Crystal, Symmetry, Case, Method, Remark, Result
KNa2VO4(100) surface, I-42m, 11.5 Å thin film, GGA-PBEsol, -, specific surface energy 0.46 J m⁻²
ScMnFe4, F-43m, "Mo at the Fe position, 3.12% Mo doping", GGA-PBEsol, -, density of states N(E) averaged over approximately EF ± 0.4 eV 1.006 states/eV per atom; spin polarization near the Fermi level 25.01 %; total magnetic moment per cell 73.63 Bohr magnetons; largest single-site spin moment (m_max) 3.251 Bohr magnetons
ScPt2Zn, I4/mmm, "neutral Pt-on-Zn antisite, 32-atom cell, from the pure elements", PET-OMat-S (machine-learned potential), -, defect formation energy -0.15 eV
La3Co(001) surface, Pnma, 6.5 Å thin film, r2SCAN+rVV10, -, density of states N(E) averaged over approximately EF ± 0.2 eV 1.273 states/eV per atom
Ti2MoGe2Si4, C222, -, r²SCAN, -, density of states N(E) averaged over approximately EF ± 0.4 eV 0.304 states/eV per atom
Ir4Ga3Al, P4/mmm, "neutral Ir-on-Al antisite, 32-atom cell, from the pure elements", HSE, doubtful: it includes the strain energy of another functional's geometry, defect formation energy 3.97 eV
NaPdTl2F6(100) surface, I4/mmm, 8.9 Å thin film, HSE, -, E_vac − EF 5.81 eV
ordered Zr2Ge0.5Si0.5(101) surface, P4/mcc, 8.3 Å thin film, GGA-PBEsol, -, E_vac − EF 3.45 eV
TiAlTa2C4, P2/m, "neutral Ta-on-Ti antisite, 32-atom cell", rev-vdW-DF2, -, density of states N(E) averaged over approximately EF ± 0.4 eV 0.248 states/eV per atom
YGe2TaO8, I-4m2, "Zr at the Y position, substituted fraction x = 1/4", HSE, -, calculated largest spacing between adjacent energy levels near the Fermi level 5.022 eV; calculated ε(lowest unoccupied) − ε(highest occupied) 0.000 eV; total magnetic moment per cell 0.999 Bohr magnetons; largest single-site spin moment (m_max) 0.201 Bohr magnetons
Co3AuSn2, P-3m1, "(10-10) surface, 3.7 Å film", r²SCAN, -, E_vac − EF 4.43 eV
Sr2CoPtO6, -, "(100) surface slab, approximately 8 Å thick", GGA-PBEsol, -, calculated energy gap 0.00 eV
Ag2In3, P4/mbm, -, GGA-PBEsol, -, ΔEf 0.03 eV atom⁻¹
Hf2ZrSnS8, C2/m, "2D sheet, 3L", r2SCAN+D3(BJ), -, CBM effective mass 0.38 m_e
K2CdSnS4, C2, "I at the S position (site 2 of 2), 25% I doping", r2SCAN0, -, calculated ε(lowest unoccupied) − ε(highest occupied) 1.560 eV; total magnetic moment per cell 0.997 Bohr magnetons; largest single-site spin moment (m_max) 0.287 Bohr magnetons
CsAlTe2(100) surface, I4/mcm, 13.4 Å thin film, LAK, -, "calculated direct gap Eg,dir 2.655 eV"